Q: What does DFT (r2SCAN) give for TiAg₄S₄ in No. 121?
A: The powder SHG coefficient is 42.6 pm/V, the max. d_SHG (all polarizations parallel) is 58.2 pm/V and the Miller's delta is 0.190 pm/V.

Task: estimate the DFT (r2SCAN) result for MnCo₃Te₄ in No. 215.
Answer: vibrational contribution to the free energy at 50 K 24 meV per atom, vibrational contribution to the free energy at 100 K 18 meV per atom, vibrational contribution to the free energy at 200 K -6 meV per atom, vibrational contribution to the free energy at 298 K -42 meV per atom, vibrational contribution to the free energy at 600 K -196 meV per atom and vibrational contribution to the free energy at 1000 K -460 meV per atom